Simulation summary

An O atom (bonded to 3 Ga; 3.56 Å from the defect) at an O vacancy holding one H (charge -1; as H on metal; the missing O was bonded to 1 In, 1 Ga and 2 Zn; nearest metals Ga at 1.2 Å, Ga at 1.7 Å, Ga at 2.8 Å, Zn at 3.0 Å and In at 3.3 Å) in melt-quenched amorphous InGaZnO₄ (quench rate 3 K/ps) was studied in r²SCAN (remark: not checked against measurements; a learned potential made the glass; it may ionize in a larger cell; metals trap two of the electrons, and in HSE06 such forms are almost never as stable as charge +1; without the cell's charged background, about 0.2 eV higher per unit of positive charge; with the core hole its sign may differ), where its initial-state contribution to the O 1s binding energy shift from the average over O atoms in the defect-free film equals 0.00 eV and its initial-state O 1s core-level binding energy shift relative to the same atom in the defect-free structure equals -0.21 eV.